{"formula": "2H-SnS2", "sg": "P-3m1", "xc": "r²SCAN+D4", "mean atomic volume [Å³ per atom]": 23}
{"formula": "(711)-oriented Bi4Ti3O12 surface", "sg": "Cc, #9", "xc": "DFT-r2SCAN", "E_ad of NH3 on a metal(loid) cation [eV]": -1.29}
{"formula": "FeCo2Ge4", "sg": "C2/m, #12", "xc": "DFT-r2SCAN", "total magnetic moment per atom [μ_B/atom]": 0.0}
{"formula": "Cu3Mg16O19", "sg": "P1, #1", "xc": "r²SCAN+U", "formation energy per atom [eV per atom]": -2.7}
{"formula": "Li2MgTi3O8", "sg": "P63mc, #186", "xc": "DFT-r2SCAN", "total magnetic moment per atom [μ_B/atom]": 0.0}
{"formula": "Th2SiO6", "sg": "C2/c, #15", "xc": "DFT-r2SCAN", "mean atomic volume [Å³ per atom]": 13}
{"formula": "MgRe2N4", "sg": "Pnnm, #58", "xc": "r²SCAN+rVV10", "mean atomic volume [Å³ per atom]": 11}
{"formula": "InWO3", "sg": "Pm-3m, #221", "xc": "DFT-r2SCAN", "remark": "the magnetic order is undecided", "largest local moment [Bohr magnetons]": 0.06, "saturation magnetisation μ_0M_s [T]": 0.02, "modulus of the electron spin polarization P(E_F) [%]": 3, "ferromagnetic stabilization energy relative to the lowest competing magnetic order [meV per magnetic atom]": 2}